An O atom (bonded to 3 Ga; 2.78 Å from the defect) at interstitial H (charge -1; as a hydroxyl; nearest metals Ga at 2.4 Å, Ga at 2.5 Å, Zn at 2.5 Å, Ga at 2.6 Å and In at 2.7 Å) in a-InGaZnO4 cooled at a rate of 3 × 10¹² K/s was studied in HSE06 on r2SCAN geometries (remark: such values missed their lab check; a learned potential made the glass; metals trap two of the electrons, and in HSE06 such forms are almost never as stable as charge +1; includes a lasting rearrangement of the glass), where its nuclear quadrupole coupling constant C_Q of ¹⁷O equals 6.53 MHz.